When Tl3BiTe4 [I4/mmm] is calculated with GGA-PBEsol (remark: without LO-TO splitting), the highest-frequency Γ mode without LO–TO splitting is 102 cm-1.

When trigonal HgB2C8N8 [P-3m1] (+1.5% biaxial strain in the (0001) plane) is calculated with rVV10 (remark: without LO-TO splitting), the highest-frequency Γ mode without LO–TO splitting is 2258 cm-1.